With r2SCAN+rVV10, we obtain for the reaction O-Ni(EtCp)* + H2O → O-Ni(OH)* + EtCpH (co-reactant's ligand exchange; following O-H* + Ni(EtCp)2 → O-Ni(EtCp)* + EtCpH; the grafted Ni is bonded to one O and one OH of the surface) on alpha-cristobalite SiO2 (101) surface, single silanol coverage 4.9 /nm² (1.63 nm² surface cell) a ZPE(TS) − ZPE(adsorbed state) of -0.16 eV, a ZPE correction to the transition state energy, referenced to the separated reactants of -0.03 eV, a ZPE correction to the adsorption energy of the unreacted adsorbed state of 0.13 eV and a ΔE_ZPE of the overall reaction, from separated reactants to separated products of 0.07 eV.